Simulation summary

At the r2SCAN+rVV10 level, Mo4RbO12 [C2/m] shows a ρ of 4.19 g/cm^3, a formation energy with respect to competing phases of 10 meV per atom, a cohesive energy (E_coh) of 5.64 eV atom⁻¹ and a density of states at the Fermi level of 0.08 per eV per atom. According to r2SCAN+rVV10, KSbCl6 [Fm-3m] has a ρ of 1.90 g/cm^3, a formation energy with respect to competing phases of 136 meV per atom and a cohesive energy (E_coh) of 2.65 eV atom⁻¹. According to r2SCAN+rVV10, Sb2AsSe2 [C2/m] has a ρ of 5.95 g/cm^3, a formation energy with respect to competing phases of -4 meV per atom and a cohesive energy (E_coh) of 3.01 eV atom⁻¹. At the r2SCAN+rVV10 level, Ir2Bi7I3 [Cm] shows a ρ of 8.95 g/cm^3, a formation energy with respect to competing phases of 56 meV per atom and a cohesive energy (E_coh) of 3.26 eV atom⁻¹. At the DFT-r2SCAN level, ZnBaAs [I-4m2] shows a ρ of 5.49 g/cm^3, a formation energy with respect to competing phases of 173 meV per atom, a cohesive energy (E_coh) of 2.94 eV atom⁻¹ and a density of states at the Fermi level of 0.20 per eV per atom. At the DFT-r2SCAN level, TlMg2Li [Fm-3m] shows a ρ of 5.24 g/cm^3, a cohesive energy (E_coh) of 1.92 eV atom⁻¹ and a density of states at the Fermi level of 0.23 per eV per atom. At the DFT-r2SCAN level, AlIr2Li [Fm-3m] shows a ρ of 13.68 g/cm^3, a cohesive energy (E_coh) of 5.44 eV atom⁻¹ and a density of states at the Fermi level of 0.68 per eV per atom. According to DFT-HSE06, PtZrGe [Pnma] has a ρ of 11.69 g/cm^3 and a formation energy with respect to competing phases of 30 meV per atom. At the DFT-r2SCAN level, Ir2B3 [P63/mmc] (non-spin-polarized) shows a ρ of 13.64 g/cm^3, a cohesive energy (E_coh) of 6.71 eV atom⁻¹ and a density of states at the Fermi level of 0.21 per eV per atom. At the r2SCAN+rVV10 level, BaAgP [P-6m2] shows a ρ of 5.93 g/cm^3 and a cohesive energy (E_coh) of 3.85 eV atom⁻¹. At the DFT-PBE level, Ti2VH6 [P-3m1] shows a ρ of 4.11 g/cm^3, a formation energy with respect to competing phases of 5 meV per atom, a cohesive energy (E_coh) of 3.68 eV atom⁻¹ and a density of states at the Fermi level of 0.52 per eV per atom. According to r2SCAN+rVV10, TlLiTe [P63/mmc] has a ρ of 6.49 g/cm^3 and a cohesive energy (E_coh) of 2.85 eV atom⁻¹. At the DFT-r2SCAN level, Au3CsTe2 [P63/mmc] shows a ρ of 6.72 g/cm^3, a formation energy with respect to competing phases of 49 meV per atom and a cohesive energy (E_coh) of 2.99 eV atom⁻¹. According to DFT-r2SCAN, RbLaOsO4 [P4/nmm] has a ρ of 7.38 g/cm^3, a cohesive energy (E_coh) of 5.55 eV atom⁻¹ and a density of states at the Fermi level of 0.29 per eV per atom. According to r2SCAN+rVV10, NbTe2IBr5 [P-1] has a ρ of 4.83 g/cm^3 and a formation energy with respect to competing phases of 46 meV per atom. At the DFT-r2SCAN level, ThB4C2 [I4/mmm] shows a ρ of 8.15 g/cm^3, a cohesive energy (E_coh) of 6.76 eV atom⁻¹ and a density of states at the Fermi level of 0.107 per eV per atom.